{"formula": "hexagonal InGaS₂", "sg": "P6₃mc", "case": "lattice parameters set to InGaSe₂ values", "xc": "r2SCAN+rVV10", "remark": "without LO-TO splitting", "ω_max(Γ) [cm⁻¹]": 297}
{"formula": "trigonal In₄Al₂N₃Sb₃", "sg": "P3m1", "xc": "PET-OMat-S (machine-learned potential)", "remark": "without LO-TO splitting", "ω_max(Γ) [cm⁻¹]": 695}